Calculated properties

PBEsol predicts that Ga$_5$Pb$_3$ (C222) has an average DOS within approximately ±0.2 eV of the Fermi level of 0.436 states/eV per atom.

PBEsol predicts that orthorhombic CaTiO3 (Pnma) (+1% uniaxial strain along [001]) has a lattice parameter a of 5.413 Å, a lattice parameter b of 7.568 Å, a unit cell dimension c of 5.384 Å, a ρ of 4.094 g/cc, a mean nearest-neighbor separation of 2.026 Å and a shortest Ca–X distance (X in the first shell) of 2.330 Å. In experiments on CaTiO3 (perovskite, Pnma), a = 3.82 Å (pseudocubic cell, approximate, on the paper's own axes). In experiments on unstrained CaTiO3 (perovskite, Pnma), the density is 4 g/cm³ (approximate).

PBE predicts that OsSr$_2$H$_6$ (Fm-3m) has a theoretical band gap E$_g$ of 2.42 eV.

PBE+U predicts that Fe$_2$CoO$_4$ (Fd-3m) ((001)-plane biaxial strain: -3%, cell clamped out of plane) has a max. atomic spin moment m$_s$ of 4.336 μB.